Computed values

Ta₃S₅ (P1, No. 1), (011̄)-oriented surface, outermost layer Ta, subsurface 5 S and, on the other side, outermost layer 5 S, subsurface 5 Ta, 5 S and Ta by r2SCAN -> average surface energy of the two slab faces 0.75 J m⁻², tensile surface stress averaged over both faces and all in-plane directions -1.1 N/m
HfNiGa (P6̄2m, No. 189), (112̄0)-oriented surface, outermost layer 2 Ga, subsurface 3 Ni and, on the other side, outermost layer Ga, subsurface 2 Hf by r2SCAN -> average surface energy of the two slab faces 2.22 J m⁻², tensile surface stress averaged over both faces and all in-plane directions 2.2 N/m